Simulation summary

| compound | space group | case | method | valence band maximum below the vacuum level [eV] | experimental value |
|---|---|---|---|---|---|
| LiSeAsS | Cm | (010) surface, 10.6 Å film | r²SCAN | 5.47 | - |
| BeHg2Te3 | Cmc21 | (100) surface, 6.5 Å film | LDA | 5.49 | - |
| monoclinic SnTe5(100) | P2/m | 5.5 Å film | HSE06 | 5.85 | - |
| SrCaZnAs2 | Cmc21 | (110) surface, 8.2 Å film | HSE06 | 3.54 | - |
| trigonal Cs2CeCl6(0001) | P-3m1 | 12.0 Å film | PBEsol | 6.96 | - |
| RbGaP | C2/m | (010) surface, 5.9 Å film | N12-SX | 2.59 | - |
| orthorhombic LaSO(110) | Cmce | 8.0 Å film | LDA | 3.84 | - |
| orthorhombic RbKC2(010) | Pnma | 8.6 Å film | SCAN+rVV10 | 3.71 | - |
| orthorhombic RbBeF3(001) | P212121 | 6.3 Å film | r²SCAN | 7.72 | - |
| monoclinic LiH2N | C2/c | two-dimensional crystal, 3 layers | LDA | 4.49 | - |
| Ni2Ge3O8 | C2/m | (110) surface, 14.6 Å film | r²SCAN | 6.60 | - |
| monoclinic K3BAs2(110) | C2/c | 12.6 Å film | HISS | 3.32 | - |
| ferberite (FeWO4) | P2/c | (001) surface, 7.4 Å film | BEEF-vdW | 5.95 | - |
| orthorhombic In2SeS(110) | Pmn21 | 7.6 Å film | r²SCAN | 5.80 | - |
| rhombohedral Cu2TeCl6 | R-3 | two-dimensional crystal, 2 layers | HSE06+D3 | 6.83 | - |
| tetragonal InSb(101) | P42/mnm | 12.0 Å film | r²SCAN | 4.91 | InSb (F-43m): ionisation energy = 4.8 eV (photoemission threshold) |
| orthorhombic Mg2ZnO3(010) | Cmmm | 12.7 Å film | r²SCAN+rVV10 | 4.53 | - |
| PbSnSe2 | P4/nmm | (101) surface, 8.0 Å film | PBEsol | 4.35 | - |
| monoclinic VTeI | P21/m | two-dimensional crystal, 1 layer | HSE06+D3 | 5.64 | - |
| trigonal MgSnCoF6(11-20) | P312 | 5.3 Å film | HISS | 8.01 | - |
| Rb2SiH5F | I4mm | (100) surface, 8.6 Å film | HLE17 | 6.01 | - |
| trigonal RbMgCrBr6(11-20) | P312 | 6.6 Å film | r²SCAN | 7.06 | - |
| CsO2Cl | Cmcm | (100) surface, 9.7 Å film | HSE06 | 5.82 | - |
| monoclinic BiBr3 | P21/c | two-dimensional crystal, 2 layers | PBE0@PBE | 8.02 | - |